1. tetragonal Y2Pd9Sn (space group P4/mmm): r2SCAN bulk elastic modulus 146 GPa
2. Y3BiO7 (space group Cmcm): r2SCAN bulk elastic modulus 157 GPa
3. monoclinic La3CoSi3 (space group C2/m): r2SCAN bulk elastic modulus 63 GPa
4. trigonal CaRhSbO6 (space group P-31c): r2SCAN bulk elastic modulus 111 GPa
5. orthorhombic Cu2AuZn3 (space group Cmmm): r2SCAN bulk elastic modulus 134 GPa
6. rhombohedral Pt2CuAu (space group R-3m): r2SCAN bulk elastic modulus 211 GPa
7. cubic MgRh2Ge (space group Fm-3m): r2SCAN bulk elastic modulus 183 GPa
8. hexagonal Sc2Ni3Zn (space group P6_3/mmc): r2SCAN bulk elastic modulus 137 GPa